Simulation summary

Within hybrid DFT (HSE06), a W-on-Hf substitution adjacent to a Lu-on-Hf substitution in monoclinic HfO2 (P21/c, No. 14) (charge -1, spin 1, about C1 symmetry, nucleus: Hf with 7 O at 2.04 to 2.24 Å, 3.4 Å from the atom with the most spin) (remark: hardly checked against measurements for such a metal; the isotropic part lacks core polarization) is found to have an isotropic ¹⁷⁷Hf hyperfine coupling a of 5.26 MHz and an axial ¹⁷⁷Hf hyperfine coupling b (A∥ = a + 2b) of 0.19 MHz.